We ran DFT-PBEsol on a NaAlSe₂(010) slab [C2/c] (slab thickness = 8.8 Å) and found that its ionisation energy is 5.9 eV.
We ran DFT-PBEsol on Cs₂HgF₆ [Fm3̄m] and found that its frequency of the lowest Γ-point optical mode (negative values denote imaginary frequencies) is 56.47 cm^-1.
When RbNaMgO₂ [C2/c] is calculated with r2SCAN+D3(BJ), the CBM effective mass is 0.37 m_0.
We ran DFT-HSE06 on the (110) surface of Rb3As2 [C2/c] (12.6 Å film) and found that its calculated energy gap is 0.0 eV.
We ran DFT-r2SCAN on the (100) surface of PbTe3 [P4/nmm] (6.7 Å film) and found that its avg. NN distance rNN is 3.039 Å, its film thickness (nucleus to nucleus) is 4.524 Å and its closest atom–atom distance is 3.001 Å.
We ran DFT-r2SCAN on a BaMgCu₂(112̄0) slab [R3̄m] (slab thickness = 4.5 Å) and found that its avg. NN distance rNN is 2.637 Å, its film thickness (nucleus to nucleus) is 2.790 Å and its closest atom–atom distance is 2.412 Å.
We ran DFT-HSE06 on an ordered Cd₀.₂Hg₀.₈S(010) slab [Cm] (slab thickness = 4.2 Å) and found that its EA is 3.9 eV.
When Ru substituting for Cu in SrCu2O3 [Cmmm] (1 in 12) is calculated with DFT-HSE06, the DOS within ~0.4 eV of EF is 0.037 states/eV per atom, the spin polarization near EF is -32.01 %, the cell spin magnetic moment is 5 μB and the largest atomic spin magnetic moment is 1.898 μB.
When the point defect V_S⁰ in SnSTe [C2] (36-atom simulation cell) is calculated with HISS, the calculated max. energy gap near EF is 1.980 eV and the calculated highest occupied to lowest unoccupied eigenvalue gap is 1.980 eV.
We ran r2SCAN+D3(BJ) on a Ti₂ZnGe₃(110) slab [Amm2] (slab thickness = 7.7 Å) and found that its γ_surf is 1.6 J/m2.
We ran DFT (LDA) on Mg₃RhPt₂ [P3̄m1] and found that its DOS within ~0.4 eV of EF is 0.247 states/eV per atom.
We ran MACE-MPA-0 (machine-learned potential) on NbPtGe [P2₁/m] and found that its frequency of the lowest Γ-point optical mode (negative values denote imaginary frequencies) is 53.98 cm^-1.